With hybrid DFT (HSE06), we obtain for HfRuCoZn (space group F-43m) a lowest optical phonon frequency at Γ (imaginary shown as negative) of 173.8 cm^-1.
Calculations on Cs<sub>2</sub>N<sub>2</sub>Te (space group R-3m, no. 166) with AM05 yield a lowest optical phonon frequency at Γ (imaginary shown as negative) of 50.60 cm^-1.
Calculations on tantalum phosphide (space group I4<sub>1</sub>md, no. 109) (-3.6% uniaxial deformation along [001]) with PET-MAD-S 1.6 (machine-learned potential) yield a lowest optical phonon frequency at Γ (imaginary shown as negative) of 136.4 cm^-1.
With DFT (PBEsol), we obtain for HfInRu<sub>2</sub> (space group Fm-3m, no. 225) a lowest optical phonon frequency at Γ (imaginary shown as negative) of 145.9 cm^-1, a total EPC strength λ of 0.468 and a mean free path l<sub>e</sub> of conduction electrons at 300 K of 3.790 nm.
Calculations on As<sub>2</sub>LaNiPd (space group I-4m2, no. 119) (+1.5% equibiaxial strain in (110)) with hybrid DFT (HSE06) yield a lowest optical phonon frequency at Γ (imaginary shown as negative) of 29.79 cm^-1.
With DFT (PBEsol), we obtain for P<sub>2</sub>PbZn (space group I-42d, no. 122) a lowest optical phonon frequency at Γ (imaginary shown as negative) of 59.14 cm^-1.
With rVV10, we obtain for gold(III) bromide (space group P-1, no. 2) (under 1.5 GPa pressure) a lowest optical phonon frequency at Γ (imaginary shown as negative) of 47.61 cm^-1.
With MACE-MPA-0 (machine-learned potential), we obtain for AgCu<sub>3</sub>Ni (space group R3m, no. 160) a lowest optical phonon frequency at Γ (imaginary shown as negative) of 54.98 cm^-1.
Calculations on H<sub>6</sub>IrK<sub>2</sub>Li (space group P-3m1, no. 164) with MACE-MPA-0 (machine-learned potential) yield a lowest optical phonon frequency at Γ (imaginary shown as negative) of 73.06 cm^-1.
With SevenNet-0 (machine-learned potential), we obtain for GaO<sub>2</sub>SeY (space group P4mm, no. 99) a lowest optical phonon frequency at Γ (imaginary shown as negative) of 95.00 cm^-1.
Calculations on Pb3SnO6 (space group R-3) with DFT (r2SCAN) yield a lowest optical phonon frequency at Γ (imaginary shown as negative) of 64.77 cm^-1.
With DFT (r2SCAN), we obtain for GeIn<sub>2</sub>STe<sub>2</sub> (space group P3m1, no. 156) a lowest optical phonon frequency at Γ (imaginary shown as negative) of 40.46 cm^-1.